| formula | symmetry | case | method | remark | result |
|---|---|---|---|---|---|
| sapphire (alumina) | - | Si_Al-O_i associate, charge 0, spin 1/2, about C1 symmetry, nucleus: O with 3 Al at 1.85 to 2.16 Å and 2 O at 1.89 to 2.08 Å, part of the defect and with the most spin | PBEsol on HSE06 geometries | this charge is never the stable one | isotropic ¹⁷O hyperfine constant A_iso -57.8 MHz; A_dip(¹⁷O) (A∥ = A_iso + 2A_dip) -78.5 MHz; CQ(¹⁷O) -6.42 MHz; spin-up minus spin-down electron count in the atom's Voronoi cell 0.456 electrons |
| orthorhombic hafnium oxide (HfO2) | Pca21 | Si_Hf-O_i associate, charge +1, spin 1/2, about C1 symmetry, nucleus: O with 1 O at 1.31 Å, 1 Si at 1.81 Å and 1 Hf at 2.87 Å, part of the defect and with the most spin | r2SCAN on HSE06 geometries | the electron may be partly the host's own; in a test radical the isotropic part was over 25% off the all-electron value | isotropic ¹⁷O hyperfine constant A_iso -76.6 MHz; A_dip(¹⁷O) (A∥ = A_iso + 2A_dip) -92.3 MHz |
| HZO (HfZrO4) | Pc | La_Hf-Y_Zr associate, polar orthorhombic phase, Hf and Zr in alternate (001) planes, charge -1, spin 1/2, about C1 symmetry, nucleus: O with 2 Hf at 2.05 to 2.12 Å and 1 Zr at 2.17 Å, 2.71 Å from the atom with the most spin | r2SCAN on HSE06 geometries | this charge is never the stable one; the defect's images may have set the spin's place; in a test radical the isotropic part was over 25% off the all-electron value | isotropic ¹⁷O hyperfine constant A_iso -7.87 MHz; A_dip(¹⁷O) (A∥ = A_iso + 2A_dip) -8.09 MHz |
| rutile TiO2 | P42/mnm | Cr on Ti's site, charge 0, spin 1, about C2 symmetry, nucleus: O with 2 Ti at 1.90 to 2.01 Å and 1 Cr at 1.93 Å, 1.93 Å from the atom with the most spin, mean of 2 alike | DD-PBE0 on HSE06 geometries | - | isotropic ¹⁷O hyperfine constant A_iso 1.94 MHz; A_dip(¹⁷O) (A∥ = A_iso + 2A_dip) -2.06 MHz; CQ(¹⁷O) -2.62 MHz; spin-up minus spin-down electron count in the atom's Voronoi cell 0.009 electrons |
| monoclinic ZrO2 | P21/c | C on O's site next to N on O's site, charge +2, spin 1/2, on the O site with 3 Zr at a mean 2.09 Å and the O site with 3 Zr at a mean 2.09 Å, about C1 symmetry, nucleus: O with 3 Zr at 2.08 to 2.18 Å, 2.64 Å from the atom with the most spin | r2SCAN on HSE06 geometries | in a test radical the isotropic part was over 25% off the all-electron value | isotropic ¹⁷O hyperfine constant A_iso -2.41 MHz; A_dip(¹⁷O) (A∥ = A_iso + 2A_dip) -2.41 MHz |
| alpha-quartz SiO2 | P3221 | Zr on Si's site next to interstitial Cu, charge +2, spin 1/2, about C1 symmetry, nucleus: O with 1 Si at 1.66 Å, 1 Cu at 1.88 Å and 1 Zr at 2.06 Å, 1.88 Å from the atom with the most spin | HSE06 hybrid DFT | - | isotropic ¹⁷O hyperfine constant A_iso -30.6 MHz; A_dip(¹⁷O) (A∥ = A_iso + 2A_dip) -12.8 MHz; CQ(¹⁷O) 4.39 MHz; η_EFG 0.41; spin-up minus spin-down electron count in the atom's Voronoi cell 0.068 electrons; l = 0 projected spin population in the atom's PAW sphere 0.004 electrons |